Simulation summary

According to binary-encounter-Bethe (BEB) theory on G0W0 levels//ωB97X-D3(BJ), gaseous GeMe(OMe)3 (name: trimethoxy(methyl)germane) (remark: not checked against measurements) has a 100 eV total electron ionisation (EI) cross-section of 20.3 Å², a 200 eV total electron ionisation (EI) cross-section of 16.5 Å², a 500 eV total electron ionisation (EI) cross-section of 9.84 Å² and a 1000 eV total electron ionisation (EI) cross-section of 6.00 Å². According to binary-encounter-Bethe (BEB) theory on G0W0 levels//ωB97X-D3(BJ), gaseous Si2H6 (name: disilane) (remark: not checked against measurements) has a 100 eV total electron ionisation (EI) cross-section of 8.60 Å², a 200 eV total electron ionisation (EI) cross-section of 6.27 Å², a 500 eV total electron ionisation (EI) cross-section of 3.44 Å² and a 1000 eV total electron ionisation (EI) cross-section of 2.02 Å². At the binary-encounter-Bethe (BEB) theory on G0W0 levels//ωB97X-D3(BJ) level, gaseous BCl2(NHMe) (name: dichloro(methylamino)borane) (remark: not checked against measurements) shows a 100 eV total electron ionisation (EI) cross-section of 13.4 Å², a 200 eV total electron ionisation (EI) cross-section of 10.4 Å², a 500 eV total electron ionisation (EI) cross-section of 6.05 Å² and a 1000 eV total electron ionisation (EI) cross-section of 3.65 Å². At the binary-encounter-Bethe (BEB) theory on G0W0 levels//ωB97X-D3(BJ) level, gaseous TiF4(py) (name: tetrafluoro(pyridine)titanium) (remark: not checked against measurements) shows a 100 eV total electron ionisation (EI) cross-section of 20.1 Å², a 200 eV total electron ionisation (EI) cross-section of 17.3 Å², a 500 eV total electron ionisation (EI) cross-section of 10.9 Å² and a 1000 eV total electron ionisation (EI) cross-section of 6.79 Å².